tetragonal MnRbSb [P4/nmm] was studied in DFT (PBEsol) (remark: doubtful), where its direction-averaged hole mass m<sub>h</sub> (harmonic mean) equals 0.732 m₀.
Mg3HgSTe3 [Pmm2] (-0.5% uniaxial strain along [100]) was studied in DFT (PBEsol), where its direction-averaged hole mass m<sub>h</sub> (harmonic mean) equals 0.310 m₀, its E<sub>strain</sub> equals 0.090 meV atom⁻¹ and its uniaxial stress σ (positive in tension) equals -0.185 GPa.
Within DFT (LDA), hexagonal CdS [P6<sub>3</sub>mc] (under biaxial strain of +1% in the (10-10) plane) is found to have a direction-averaged hole mass m<sub>h</sub> (harmonic mean) of 0.255 m₀, an E<sub>strain</sub> of 1.293 meV atom⁻¹ and an average in-plane normal stress (+ tensile, − compressive) of 0.849 GPa. Measurements on unstrained CdS (wurtzite, zincblende) find a hole mass of 0.8 m_e (300 K).
SrAgSeCl [P4/nmm] was studied in DFT (PBEsol), where its direction-averaged hole mass m<sub>h</sub> (harmonic mean) equals 0.573 m₀.